{"formula": "Ba2SrFeSn2O9", "sg": "P3m1", "xc": "r2SCAN+rVV10", "net magnetic moment μ [μB/atom]": 0.27}
{"formula": "CoPt2Cu2(10-11) surface", "sg": "R-3m", "case": "6.9 Å film", "xc": "r2SCAN", "net magnetic moment μ [μB/atom]": 0.54}
{"formula": "L10 CoNi", "xc": "MS0", "net magnetic moment μ [μB/atom]": 1.23, "observed": "Co0.5Ni0.5 (alloy, Fm-3m): saturation moment per atom 1.14 μB"}
{"formula": "FeCo3Ni8(10-10) surface", "sg": "P-31m", "case": "3.7 Å film", "xc": "PBEsol", "net magnetic moment μ [μB/atom]": 1.21}
{"formula": "CoNiCu6(11-20) surface", "sg": "R3m", "case": "6.2 Å film", "xc": "PBEsol", "net magnetic moment μ [μB/atom]": 0.30}
{"formula": "Co2Pd2Ni3(11-20) surface", "sg": "R3m", "case": "5.1 Å film", "xc": "r2SCAN", "net magnetic moment μ [μB/atom]": 1.01}
{"formula": "NbRu2Fe", "sg": "P4/mmm", "xc": "mBEEF", "net magnetic moment μ [μB/atom]": 1.10}
{"formula": "Mn2FeAl3", "sg": "P4/mmm", "xc": "PBEsol", "net magnetic moment μ [μB/atom]": 0.69}
{"formula": "CoOsF6(11-20) surface", "sg": "R-3", "case": "5.2 Å film", "xc": "LDA+U", "net magnetic moment μ [μB/atom]": 0.88}
{"formula": "Sr2Mn2SnO8", "sg": "C2/m", "case": "(110) surface, 5.2 Å film", "xc": "r2SCAN+rVV10", "net magnetic moment μ [μB/atom]": 0.46}
{"formula": "Co3PtPd2", "case": "(100) slab, about 11 Å thick (on the ordered crystal's own axes)", "xc": "HSE06", "net magnetic moment μ [μB/atom]": 1.20}
{"formula": "ZrMnGe", "case": "(001) slab, about 14 Å thick (on the ordered crystal's own axes), with Hf for the outermost Zr", "xc": "SOGGA", "net magnetic moment μ [μB/atom]": 0.00}